DFT results

Calculations on cubic Ba4 Bi7 In6 (Im$\bar{3}$m, cubic) with r2SCAN+rVV10 yield an occupied Bi 6s band center relative to the Fermi level of -10.89 eV, a Bi 6p orbital occupancy per atom of 3.5 and an occupied Bi 6p band center relative to the Fermi level of -2.72 eV.

Calculations on La8AsSe4S3 (R-3m) with r2SCAN+rVV10 yield an occupied As 4p band center relative to the Fermi level of -2.79 eV, a Se 4p orbital occupancy per atom of 4.5, an occupied Se 4p band center relative to the Fermi level of -4.27 eV, a S 3p orbital occupancy per atom of 4.5 and an occupied S 3p band center relative to the Fermi level of -4.72 eV.

Calculations on tetragonal C1 Mo2 Si2 Th1 (P4/mmm, tetragonal) with DFT (r2SCAN) yield an occupied Si 3p band center relative to the Fermi level of -3.73 eV, a C 2p orbital occupancy per atom of 3.1 and an occupied C 2p band center relative to the Fermi level of -4.39 eV.

With DFT (r2SCAN), we obtain for tetragonal Ag1 Cr8 Ga3 Se16 (P$\bar{4}$m2, tetragonal) an occupied Cr 3d band center relative to the Fermi level of -3.00 eV, a Se 4p orbital occupancy per atom of 4.6 and an occupied Se 4p band center relative to the Fermi level of -3.96 eV.

With r2SCAN+rVV10, we obtain for Cs2PaI8 (C2/m) an occupied I 5p band center relative to the Fermi level of -2.55 eV.

With r2SCAN+rVV10, we obtain for La4Bi2PTe (P2/m) an occupied Te 5p band center relative to the Fermi level of -3.86 eV.

With r2SCAN+rVV10, we obtain for trigonal Au1 Sb4 Te7 (P$\bar{3}$m1, trigonal) an occupied Te 5s band center relative to the Fermi level of -11.41 eV, a Te 5p orbital occupancy per atom of 4.3 and an occupied Te 5p band center relative to the Fermi level of -2.99 eV.

With r2SCAN+rVV10, we obtain for K2USe3 (C2/m) an occupied Se 4p band center relative to the Fermi level of -2.53 eV.

Calculations on Hg3PaS2Cl6 (C2/m) with r2SCAN+rVV10 yield an occupied S 3p band center relative to the Fermi level of -4.23 eV, a Cl 3p orbital occupancy per atom of 5.4 and an occupied Cl 3p band center relative to the Fermi level of -4.08 eV.

Calculations on rhombohedral Ge3 P1 S4 Y8 (R$\bar{3}$m, rhombohedral) with DFT (r2SCAN) yield an occupied P 3p band center relative to the Fermi level of -3.00 eV, a S 3p orbital occupancy per atom of 4.7 and an occupied S 3p band center relative to the Fermi level of -4.73 eV.

With DFT (r2SCAN), we obtain for monoclinic C1 P1 S2 Y4 (P2/m, monoclinic) an occupied S 3p band center relative to the Fermi level of -4.75 eV.

With DFT (r2SCAN), we obtain for hexagonal C1 Ge3 Nd5 (P6$_3$/mcm, hexagonal) an occupied C 2p band center relative to the Fermi level of -1.39 eV.